ordered BaCuP0.5Sb0.5 in No. 187, +2% biaxial strain parallel to (0001); DFT (PBEsol) (remark: doubtful); DOS near EF (about ±0.2 eV): 0.182 states/eV per atom; strain energy Es: 6.528 meV/atom
Cu-Ni-Sn compound Cu2NiSn in No. 38, -2% biaxial strain parallel to (001); WC; calculated band gap Eg: 0.00 eV